Li2VO2F2 (Cm) | r²SCAN+U | energy separation between the spin-up and spin-down valence band maxima 2.26 eV | fully spin-polarised energy range at the bottom of the conduction band 0.60 eV